We ran r2SCAN on AsCoCr [Pnma, no. 62] and found that its number of electrons in occupied 4p states per As atom is 3.9 and its arsenic 4p band centre (filled states only, Fermi level at zero) is -5.16 eV.